Calculations on BSiPN4 (R3) with r2SCAN meta-GGA yield a volume of 11.7 Å³ per atom.

Calculations on Li2 Se1 Ta2 Te3 (P3m1, no. 156) (pressurized to 2 GPa) with r²SCAN0 yield a volume of 20.4 Å³ per atom.

With PET-MAD-S 1.6+D3(BJ) (machine-learned potential), we obtain for xenon(II) fluoride (I4/mmm, no. 139) (-1.5% axial strain in the [001] direction) a volume of 20.2 Å³ per atom.

Calculations on Ag1 As1 S4 Sr1 (I-4, no. 82) with GGA-PBEsol (remark: doubtful: it relaxed to a cell whose proportions differ from the given one's by over 8%) yield a volume of 27.5 Å³ per atom.